Simulation summary

m-HfO2, Ba_Hf–V_O complex, charge -1, spin 1/2, on the O site with 3 Hf at a mean 2.08 Å, about C1 symmetry, nucleus: Hf with 7 O at 2.03 to 2.26 Å, 3.5 Å from the atom with the most spin; DD-PBE0 on HSE06 geometries; atomic spin population (Voronoi partitioning) 0.007 electrons